Calculated properties

compound  symmetry  experiment  method  remark  result
BiTiTaO₆  P3̄1c  -  r2SCAN meta-GGA  -  rate of change of the band gap with pressure -25.8 meV/GPa; calculated band gap volume deformation potential 3.80 eV; calculated rate of change of the minimum vertical gap with the natural logarithm of volume 3.34 eV; K 147 GPa
C₁₈H₁₂ClCu₂N₄O₂  Ama2  -  r2SCAN+rVV10  -  rate of change of the band gap with pressure 34.6 meV/GPa; calculated band gap volume deformation potential -0.51 eV; calculated rate of change of the minimum vertical gap with the natural logarithm of volume -0.51 eV; K 14.6 GPa
ZnFeGeO₄  P4₁22  -  r2SCAN+U  -  rate of change of the band gap with pressure 31.1 meV/GPa; calculated band gap volume deformation potential -5.61 eV; calculated rate of change of the minimum vertical gap with the natural logarithm of volume -5.61 eV; relative change in magnetic moment per unit volumetric strain, (dM/M)/(dV/V) 0.08; K 180 GPa
BaRuOF₄  Pbcm  -  r2SCAN meta-GGA  -  rate of change of the band gap with pressure 9.8 meV/GPa; calculated band gap volume deformation potential -0.52 eV; calculated rate of change of the minimum vertical gap with the natural logarithm of volume -0.43 eV; relative change in magnetic moment per unit volumetric strain, (dM/M)/(dV/V) 0.04; K 53.1 GPa
RbTa(PO₄)₂  C2/m  -  r2SCAN meta-GGA  -  rate of change of the band gap with pressure 20.5 meV/GPa; calculated band gap volume deformation potential -0.49 eV; K 23.7 GPa
La2MoO5  I4/m  -  r2SCAN+U  -  rate of change of the band gap with pressure -8.3 meV/GPa; calculated band gap volume deformation potential 1.13 eV; calculated rate of change of the minimum vertical gap with the natural logarithm of volume 1.20 eV; relative change in magnetic moment per unit volumetric strain, (dM/M)/(dV/V) 0.10; K 136 GPa
KCuAlF₆  Pnma  -  r2SCAN meta-GGA  -  rate of change of the band gap with pressure 18.4 meV/GPa; calculated band gap volume deformation potential -0.99 eV; calculated rate of change of the minimum vertical gap with the natural logarithm of volume -0.99 eV; relative change in magnetic moment per unit volumetric strain, (dM/M)/(dV/V) -0.02; K 53.9 GPa
ScAlIrO6  P-31c  -  r2SCAN meta-GGA  -  rate of change of the band gap with pressure -4.9 meV/GPa; calculated band gap volume deformation potential 0.89 eV; calculated rate of change of the minimum vertical gap with the natural logarithm of volume 0.89 eV; relative change in magnetic moment per unit volumetric strain, (dM/M)/(dV/V) 0.21; K 182 GPa
Nd₅As₄O₁₂Cl₃  P2/c  -  r2SCAN meta-GGA  4f levels left out  rate of change of the band gap with pressure 33.7 meV/GPa; calculated band gap volume deformation potential -2.33 eV; K 69.2 GPa
CaNbVO₆  P3̄1c  -  r2SCAN meta-GGA  -  rate of change of the band gap with pressure 9.1 meV/GPa; calculated band gap volume deformation potential -0.94 eV; calculated rate of change of the minimum vertical gap with the natural logarithm of volume -0.73 eV; K 104 GPa
TaVO₄  Cmmm  -  r2SCAN+U  -  rate of change of the band gap with pressure -20.0 meV/GPa; calculated band gap volume deformation potential 4.40 eV; calculated rate of change of the minimum vertical gap with the natural logarithm of volume 1.64 eV; relative change in magnetic moment per unit volumetric strain, (dM/M)/(dV/V) 0.24; K 220 GPa
Sr₂ScSbO₆  C2/m  -  r2SCAN meta-GGA  -  rate of change of the band gap with pressure 50.6 meV/GPa; calculated band gap volume deformation potential -8.04 eV; calculated rate of change of the minimum vertical gap with the natural logarithm of volume -8.03 eV; K 159 GPa
MgInGaO₄  R3m  -  r2SCAN meta-GGA  -  rate of change of the band gap with pressure 38.0 meV/GPa; calculated band gap volume deformation potential -6.41 eV; calculated rate of change of the minimum vertical gap with the natural logarithm of volume -6.64 eV; K 169 GPa
La₂NTe  Cccm  -  r2SCAN+rVV10  -  rate of change of the band gap with pressure 19.4 meV/GPa; calculated band gap volume deformation potential -0.91 eV; calculated rate of change of the minimum vertical gap with the natural logarithm of volume -2.11 eV; relative change in magnetic moment per unit volumetric strain, (dM/M)/(dV/V) 0.01; K 46.8 GPa
Ca3Mg2Cu2As4  P-3m1  -  r2SCAN meta-GGA  -  rate of change of the band gap with pressure -20.1 meV/GPa; calculated band gap volume deformation potential 1.23 eV; calculated rate of change of the minimum vertical gap with the natural logarithm of volume -4.84 eV; K 61.2 GPa
SrAlSiH  P3m1  -  r2SCAN meta-GGA  -  rate of change of the band gap with pressure -23.7 meV/GPa; calculated band gap volume deformation potential 1.23 eV; calculated rate of change of the minimum vertical gap with the natural logarithm of volume -0.85 eV; K 51.8 GPa
Sr₃B₂S₆  C2/c  -  r2SCAN meta-GGA  -  rate of change of the band gap with pressure -37.9 meV/GPa; calculated band gap volume deformation potential 1.48 eV; K 39.2 GPa
Rb₂Nb₂P₂S₁₁  P2₁/m  -  r2SCAN+rVV10  -  rate of change of the band gap with pressure -28.8 meV/GPa; calculated band gap volume deformation potential 0.51 eV; calculated rate of change of the minimum vertical gap with the natural logarithm of volume 0.50 eV; K 17.6 GPa
Ca2TaMoO6  C2/m  -  r2SCAN+U  -  rate of change of the band gap with pressure -13.9 meV/GPa; calculated band gap volume deformation potential 2.44 eV; relative change in magnetic moment per unit volumetric strain, (dM/M)/(dV/V) 0.18; K 176 GPa
GdNi2O4  C2/c  -  r2SCAN+U  -  rate of change of the band gap with pressure -19.2 meV/GPa; calculated band gap volume deformation potential 3.02 eV; calculated rate of change of the minimum vertical gap with the natural logarithm of volume 3.00 eV; relative change in magnetic moment per unit volumetric strain, (dM/M)/(dV/V) 0.11; K 157 GPa
Y₄SeS₅  Immm  -  r2SCAN+rVV10  -  rate of change of the band gap with pressure -30.7 meV/GPa; calculated band gap volume deformation potential 2.36 eV; calculated rate of change of the minimum vertical gap with the natural logarithm of volume 2.22 eV; K 76.9 GPa
YIn2GaS6  C2/c  -  r2SCAN+rVV10  -  rate of change of the band gap with pressure -67.7 meV/GPa; calculated band gap volume deformation potential 2.71 eV; calculated rate of change of the minimum vertical gap with the natural logarithm of volume -1.76 eV; K 40.0 GPa
Bi₂S₃  C2/m  Bi2S3 (Pnma): bulk modulus 36.6 GPa  r2SCAN+rVV10  -  rate of change of the band gap with pressure -79.3 meV/GPa; calculated band gap volume deformation potential 1.63 eV; calculated rate of change of the minimum vertical gap with the natural logarithm of volume 1.26 eV; K 20.5 GPa
CaMg₆NiO₈  P4/mmm  -  r2SCAN+U  -  rate of change of the band gap with pressure 6.9 meV/GPa; calculated band gap volume deformation potential -1.10 eV; relative change in magnetic moment per unit volumetric strain, (dM/M)/(dV/V) 0.05; K 159 GPa